Calculated properties

Within r2SCAN meta-GGA, Hg on Al's site in wurtzite AlN (P63mc) (net spin 2 μB at charge +1 and 1 μB at charge 0) (remark: such barriers missed their lab check, and real ones can be far lower) is found to have a classical barrier for hole capture at charge state 0 (configuration-coordinate diagram) of 0.03 eV and a Marcus hole-capture barrier, q = 0 of 0.03 eV.
Within transition-state theory on HSE06-D3(BJ)//r²SCAN+rVV10, the reaction O-H* + Hf(OiPr)4 → O-Hf(OiPr)3* + iPrOH (Hf(OiPr)4 = tetraisopropoxohafnium) on β-Si3N4(0001) with 6.0 OH and 6.0 NH per nm² (1.50 nm² cell, gas at 10 Pa) (remark: r2SCAN+rVV10 missed its lab check on sticking probabilities; the slab has a lower form) is found to have a log10 of the net turnover frequency in s⁻¹ at 150 °C, neglecting competing reactions of 4.1, a log10 of the net turnover frequency in s⁻¹ at 250 °C, neglecting competing reactions of 4.1, a log10 of the net turnover frequency in s⁻¹ at 350 °C, neglecting competing reactions of 4.0 and a log10 of the net turnover frequency in s⁻¹ at 450 °C, neglecting competing reactions of 3.6.
Si–N bond cleavage by H2O, aided by H2PO4⁻(aq), in the SiF3-N(SiH3)2 cluster model of silicon nitride (extra explicit waters: 3, etchant: 1 M, mechanism: associative, path: alternative to the lowest found) was studied in ωB97M-V/SMD//B3LYP-D4 (remark: this method missed its lab check; ωB97M-V's Si-N barriers are far below those from measured etch rates), where its maximum Gibbs energy rise from the reactants or any minimum to a later transition state at 25 °C equals 57.4 kJ/mol.
Within PBE0-D3(BJ), the gas-phase reaction GaH2(OtBu) → GaH(OtBu) + H is found to have a d(Ga-H) to the leaving ligand in the reactant of 1.549 Å, a total Mayer-Wiberg bond order to the leaving ligand of 0.91, an inverse compliance constant of the breaking bond of 230 N/m, a q_Bader(LG), reactant (LG = leaving group) of -0.38 e and an electronic dissociation energy with fragments kept at their geometries in the reactant of 332 kJ/mol.
The reaction AlMe2* → AlMe* + Me* (further dissociation; following AlMe3 → AlMe2* + Me*; the grafted Al is bonded to three Mo of the surface) on bare Mo(110) facet (1.12 nm² supercell) was studied in r²SCAN+rVV10 (remark: not checked against measurements), where its E_rxn equals -0.29 eV and its ΔEr to the product at the lowest-energy site found equals -0.78 eV.
Al0.67Sc0.33N in the zinc blende structure with zinc occupying 12.5% of the cation sites and compensating vacancies at 4.17% of the nitrogen sites (cell and ions relaxed to zero stress, single Al26Sc16Zn6N46 SQS cell) was studied in HSE06 on r²SCAN+rVV10 geometries (remark: this method missed its lab check), where its theoretical band gap Eg (counting any defect levels) equals 1.4 eV.
the gas-phase abstraction Ir(acac)(CO)2 + Cl → Ir(CH3C(O)CHC(CH2)O)(CO)2 + HCl (acac: acetylacetonate) was studied in ωB97X-D3(BJ), where its partial atomic charge (Hirshfeld) on Ir in product 1 equals 0.09 e, its Cl–H internuclear separation for the new bond in the second-listed product equals 1.28 Å, its Mayer bond order (MBO) of the newly formed Cl–H bond in the second product equals 0.99 and its Hirshfeld atomic charge of Cl in the second reaction product equals -0.13 e.
Within r2SCAN meta-GGA, N_O–Ge_Al in sapphire (Al2O3) (charge 0, C1 symmetry, local vibrational mode: the only one) (remark: its lab check passed, but had no case like this) is found to have a harmonic wavenumber of 943 cm-1 and a localised-mode wavenumber in the harmonic approximation for ¹⁵N rather than ¹⁴N on the defect's N site of 918 cm-1.
layered hexagonal (held flat) Al0.75Sc0.25N with O on 6.25% of anion sites and compensating vacancies on 2.08% of cation sites (cell and ions relaxed to zero stress, single Al35Sc12N45O3 SQS cell) was studied in r²SCAN+rVV10, where its volume per cation equals 21.16 Å^3 and its c/a ratio equals 1.248.
the gas-phase reaction Hf(NH2)(OMe)3 → Hf(OMe)3 + NH2 was studied in r²SCAN-D4//PBE0-D3(BJ) (remark: not checked against measurements), where its reaction enthalpy for bond cleavage at 298 K equals 406.7 kJ/mol.
intermetallic Ca3Ag2Al7 (R-3m) (r²SCAN geometry) was studied in r²SCAN+SOC, where its ρλ along the a axis at constant λ equals 13.4 ×10⁻¹⁶ Ω m², its (ρ₀λ)_c, constant mean free path equals 26.1 ×10⁻¹⁶ Ω m² and its ρλ product (constant mean free path, from the direction-averaged conductivity) equals 16.0 ×10⁻¹⁶ Ω m².
The reaction O-SiH2(NHtBu)* + H2O → O-SiH2(OH)* + tBuNH2 (co-reactant's ligand exchange; following O-H* + SiH2(NHtBu)2 → O-SiH2(NHtBu)* + tBuNH2; the grafted Si is bonded to one O of the surface) on amorphous InGaZnO4 with 6.9 OH groups per square nanometer (1.16 nm² supercell) was studied in ωB97M-V//r²SCAN+rVV10 (remark: not checked against measurements; one patch of a glass that a learned potential made), where its adsorption energy before reaction, E(adsorbed) − E(separated) equals -0.65 eV, its reaction energy from separated reactants to separated products equals -0.38 eV, its reaction energy excluding product desorption (separated reactants to adsorbed products) equals -1.01 eV and its product desorption energy equals 0.63 eV.
Within PW6B95-D3(BJ)//ωB97X-D3(BJ), the homogeneous gas reaction in which MoI4 oxidatively adds HCl to afford MoHClI4 (remark: the same calculation in ωB97M-V missed its lab check on activation energies) is found to have an enthalpic barrier at 298 K from infinitely separated reactants along the singlet reaction path of 118.5 kJ/mol.
gaseous Zr(OiPr)2 (name: diisopropoxozirconium) was studied in PBE0-D3(BJ)//ωB97X-D3(BJ) (remark: a ground state's spin is unsure), where its electronic energy of the triplet state with respect to the singlet state equals -0.01 eV.
the reaction PtF6(g) + 5/2 SiH2Cl2(g) → PtSi(s) + 3/2 SiF4(g) + 5 HCl(g) was studied in ωB97M-V with measured sublimation enthalpies and rev-vdW-DF2's formation energy of the solid (remark: this method missed its lab check), where its reaction enthalpy ΔH at T = 298 K equals -16.79 eV.
Within r²SCAN+rVV10, CO on bare La2O3(0001) in its hexagonal polymorph (intact molecule, surface coverage 0.83 nm^-2) is found to have an adsorbate net charge from Bader analysis of -0.03 e and a vacuum energy level shift on adsorption of -0.03 eV.
Within r²SCAN+rVV10 on rescaled rev-vdW-DF2 geometries, one nickel atom incorporated on the aluminum sublattice in the outermost plane of the aluminum-terminated (110) face of Al3Ti (remark: the same calculation in rev-vdW-DF2 missed its lab check on pure metals) is found to have a substitution energy relative to bulk Al and ferromagnetic bulk Ni of 0.76 eV and an energy change on moving the impurity to this site from an equivalent site 5.4 Å below the surface of 0.15 eV.
Within PBE0-D3(BJ), gaseous SeCl(OH) is found to have a molecular dipole of 1.77 D, an ε_HOMO of -6.83 eV, a theoretical frontier orbital energy gap of 4.79 eV, a vibrational zero-point energy of 40.4 kJ/mol, a standard entropy S° at 298 K of 298 J/(mol K) and a harmonic frequency of the strongest IR band of 470 cm-1.
Within r²SCAN+rVV10, wurtzite AlN with 50% Ga on the cation sublattice (σ = 0, monodomain, single SQS configuration, Al24Ga24N48) is found to have an electronic (clamped-ion) part of the piezoelectric coefficient e33 of -0.67 C/m2, an internal-strain term of e33 of 1.75 C/m2 and a C33 at fixed internal atomic coordinates of 476 GPa.
Within RPBE//rev-vdW-DF2, the dissociation of SiI2N(C(CH3)(NCH(CH3)2))(CH(CH3)2)* into iPr-amd* and SiI2* on Si-terminated CoSi2(111) (iPr-amd: N,N'-diisopropylacetamidinate) is found to have a barrier height from the adsorbed reactant to the transition state of 0.99 eV.
A surface O atom (bonded to 2 Ta, and to Hf of the adsorbate; 1.9 Å below the adsorbate-free surface's top heavy atom) beside the adsorbed product of the step O-HfCl3* + H2O → O-HfCl2(OH)* + HCl (earlier: HfCl4 binds at O-H and loses Cl as HCl) on amorphous Ta2O5 bearing 4.7 OH groups per square nanometer (coverage 0.79 × 10¹⁴ cm⁻²) was studied in r²SCAN+rVV10 (remark: one small patch, and a learned potential made the glass; the surface is metastable, as it has a lower form; the product may have lower forms), where its length of the shortest oxygen–tantalum bond equals 2.02 Å, its longest O–Ta bond length equals 2.06 Å and its substrate–adsorbate bond distance d(O–Hf) equals 2.10 Å.
Within optB88-vdW//rev-vdW-DF2, Al(CH3CH(CH2)CH3)Cl/RhAl(110) (Al/Rh termination) (remark: the same calculation in rev-vdW-DF2 missed its lab check) is found to have an E_f (vs. Al(s), CH4(g), HCl(g), H2(g)) of -0.62 eV.
Within CCSD(T)//ωB97X-D3(BJ), the gas-phase dissociative electron attachment e⁻ + PhCHO → C7H5O (SMILES O=[C]c1ccccc1) + H⁻ (parent molecule: benzaldehyde) (remark: not checked against measurements) is found to have a 0 K thermochemical threshold energy of 3.13 eV.
interstitial H near the a-Al2O3/a-InGa3Zn2O8 interface (host a-InGa3Zn2O8, depth from interface 2: 1.4 Å, bonded neighbors: 1 O at q = +1, 2 Ga at q = -1) was studied in HSE06 hybrid DFT (remark: one site in one model; this method missed its lab check), where its Hubbard U of the defect level, U_eff, with q = 0 as the middle charge state equals -3.42 eV.
the N-terminated rock-salt TaN(111) / L12 Al3Sc(111) junction (listed from the bottom up, matched at 13:4 surface cells, strained by up to 1.6%, each crystal's close-packed rows turned from the last one's by 14°) was studied in RPBE (remark: the same calculation in r2SCAN missed its lab check; an idealized interface; a lower structure may exist), where its adhesion energy of Al3Sc on TaN equals 1.16 J/m2.
Within r²SCAN+rVV10, Ca+Ti co-substituted rocksalt AlN (cation-site fractions: 12.5% Ca, 12.5% Ti) (cell and ions relaxed to zero stress, single Al36Ca6Ti6N48 SQS cell) is found to have a mean atomic charge of Al from Bader analysis of 2.52 e, a mean atomic charge of Ti from Bader analysis of 2.09 e, a mean atomic charge of Ca from Bader analysis of 1.37 e and a mean atomic charge of N from Bader analysis of -2.33 e.
An O atom (bonded to 3 Ga; 2.96 Å from the defect) at an O vacancy holding two H (charge +2; as one H on metal and a hydroxyl; the missing O was bonded to 3 Ga; nearest metals Ga at 1.8 Å, Ga at 1.9 Å, Ga at 2.2 Å, Ga at 3.4 Å and Ga at 3.7 Å) in Ga-Zn-O in the amorphous phase (Ga:Zn at. ratio 5:1) was studied in LAK on r²SCAN geometries (remark: such values missed their lab check; a learned potential made the glass), where its ¹⁷O quadrupole coupling C_Q (eQV_zz/h) equals 3.85 MHz.
Within HSE06 hybrid DFT, O_Se in As2Se3 (C2/m) (Wyckoff letter i, multiplicity 4, first shell of 3 As, mean neighbour distance 2.64 Å, atoms exchanged with the pure elements) (remark: a lower state may be missing; not checked against measurements) is found to have a ΔHf (EF = E_VBM + Eg/2) of -0.98 eV, a defect charge state q (EF at midgap) of 0.00 e, an E_f(q = 0, EF = E_VBM) of -0.98 eV and an E_f(q = -2, EF = E_VBM) of 0.36 eV.
Within HSE06 on r²SCAN geometries, the intrinsic SF on (111) in BAs (F-43m) (p = 2×10²⁰ cm⁻³) (remark: not checked against measurements) is found to have a fault energy per unit area of 52.0 mJ/m².
Se_Ge in diamond-cubic Ge (Fd-3m) (at the measured lattice, charge +2, atom: Ge with 3 Ge at 2.45 Å and 1 Se at 2.60 Å, 2.6 Å from the defect) was studied in r2SCAN meta-GGA, where its ground-state Bader charge of Ge equals 0.17 e.
non-defect In-O bond near the interface of a-InGaZnO4 covered by a-SiO2 (1.8 Å into the amorphous InGaZnO4 from interface 1, total charge 0, reaction: among the atoms of In-O + HF, a step that breaks In-O, In-O, Zn-O, Zn-F, Zn-O and O-H and forms In-O, In-F, Zn-O, Zn-O and O-H) was studied in HISS (remark: one path at one site in one model; a more direct path may be much lower; may include a change elsewhere in the stack; not checked against measurements), where its saddle-point energy relative to the neutral site and HF at infinite separation equals 0.91 eV.
Within ωB97X-D3(BJ), the product adduct in the gas-phase ligand-exchange reaction of Co(CH2CHCH2)(CO)3 with AlH3 to give CoH(CO)3 and AlH2(CH2CHCH2) (2S+1 = 1) is found to have a d(Al–C) for the bond formed by the reaction of 1.96 Å and an Al-C MBO (bond formed on reaction) of 1.04.